First-principles data

| crystal | system | theory | remark | C_Q (e²qQ/h) of ¹⁷O [MHz] |
|---|---|---|---|---|
| amorphous InGaZnO4 (a-InGaZnO4) | O atom (bonded to 3 In and 1 Ga; 3.10 Å from the defect) at an O vacancy holding two H (charge +2; as one H on metal and a hydroxyl; the missing O was bonded to 3 In and 1 Zn; nearest metals In at 2.0 Å, In at 2.3 Å, In at 2.4 Å, Zn at 2.4 Å and Zn at 3.0 Å) | LAK on r²SCAN geometries | such values missed their lab check; a learned potential made the glass | -1.89 |